Computed values

According to DFT (PBE), trigonal InBPAs (P3m1) has a formation energy of 0.3 eV/atom. According to DFT (PBEsol), TiHfSi2 (Pmmm) has a formation energy of -0.6 eV/atom. According to DFT (PBEsol), tetragonal BaPd2PAs (P4mm) has a formation energy of -0.8 eV/atom. At the PBE+rVV10L level, trigonal Ti2TaMoCo8 (P3m1) (remark: doubtful: it includes the strain energy of another functional's geometry) shows a formation energy of -0.2 eV/atom. At the DFT (PBEsol) level, Zr3WGe3Si5 (P2) (remark: doubtful: it includes the strain energy of another functional's geometry) shows a formation energy of -0.5 eV/atom. At the SevenNet-l3i5 (machine-learned potential) level, tetragonal Sn2ZrPbO6 (P4/mmm) shows a formation energy of -1.5 eV/atom. At the LAK level, orthorhombic ordered Ta0.75Nb0.25C (Cmmm) (remark: doubtful: it includes the strain energy of another functional's geometry) shows a formation energy of -0.6 eV/atom. According to DFT (PBEsol), tetragonal ordered Ga0.25Al0.75Se (I-42m) has a formation energy of -0.4 eV/atom. At the DFT (r2SCAN) level, zinc-blende SiC (remark: doubtful: it includes the strain energy of another functional's geometry) shows a formation energy of -0.4 eV/atom. As measured, it has a formation enthalpy of -65.3 kJ/mol (β, cubic, 298 K). According to PBE+D3, monoclinic ZnSnO3 (P2/c) (remark: doubtful: it includes the strain energy of another functional's geometry) has a formation energy of -1.5 eV/atom. According to DFT (PBEsol), trigonal Co3Cu4Ti (P3m1) has a formation energy of 0.1 eV/atom. According to MS2, Hf3P2S3 (P-62m) (remark: doubtful: it includes the strain energy of another functional's geometry) has a formation energy of -1.2 eV/atom. According to PET-OMat-S (machine-learned potential), tetragonal MnFe2PtNi8 (P4mm) has a formation energy of -0.1 eV/atom. At the SCAN level, orthorhombic InGaAlAs3 (Imm2) (remark: doubtful: it includes the strain energy of another functional's geometry) shows a formation energy of -0.4 eV/atom. At the DFT (PBE) level, monoclinic ScRh6C2Te2 (Pm) (remark: doubtful: it includes the strain energy of another functional's geometry) shows a formation energy of -0.1 eV/atom. At the SCAN level, orthorhombic NbRu3O8 (Cmmm) (remark: doubtful: it includes the strain energy of another functional's geometry) shows a formation energy of -1.6 eV/atom. At the PBE+D3 level, monoclinic ordered InAl0.5Ga0.5O3 (Cm) (remark: doubtful: it includes the strain energy of another functional's geometry) shows a formation energy of -2.0 eV/atom. According to DFT (LDA), Zr2AlC MAX phase (P6_3/mmc) (remark: doubtful: it includes the strain energy of another functional's geometry) has a formation energy of -0.7 eV/atom. According to DFT (PBE), Sc5Ga2N7 (R-3m) has a formation energy of -1.3 eV/atom. At the PET-MAD-S 1.6+D3(BJ) (machine-learned potential) level, In5Ga3Se6S2 (P3m1) shows a formation energy of -0.7 eV/atom. At the PBE+D3(BJ) level, trigonal AgSbI4 (P3m1) shows a formation energy of -0.4 eV/atom. At the DFT (PBEsol) level, monoclinic NbTi3Si3Ge (Pm) shows a formation energy of -0.5 eV/atom. At the SevenNet-0 (machine-learned potential) level, orthorhombic ordered Zr0.5Ti0.5Si2 (Amm2) shows a formation energy of -0.6 eV/atom. At the SevenNet-0 (machine-learned potential) level, tetragonal CaOsO2Se (P4/mmm) shows a formation energy of -1.2 eV/atom. At the DFT (PBEsol) level, monoclinic Pb2ZrSnSe6 (Cm) shows a formation energy of -0.6 eV/atom. At the PET-OMat-S (machine-learned potential) level, tetragonal TaTiAl2 (I4/mmm) shows a formation energy of -0.3 eV/atom. At the MACE-MPA-0 (machine-learned potential) level, hexagonal Sc2GaN3 (P-6m2) shows a formation energy of -1.3 eV/atom. At the DFT (r2SCAN) level, BaCaSn2O6 (Pm) (remark: doubtful: it includes the strain energy of another functional's geometry) shows a formation energy of -2.4 eV/atom. At the vdW-DF-C09 level, InBN2 (P-6m2) (remark: doubtful: it relaxed to a cell whose proportions differ from the given one's by over 8%) shows a formation energy of 0.8 eV/atom. According to DFT (LDA), MoWSe4 (P-6m2) (remark: doubtful: it includes the strain energy of another functional's geometry) has a formation energy of -0.7 eV/atom. At the DFT (PBE) level, ScGe2TaO6 (Fm-3m) shows a formation energy of -2.0 eV/atom. At the PET-MAD-S 1.6 (machine-learned potential) level, CdHg3STe3 (Pmm2) shows a formation energy of -0.3 eV/atom.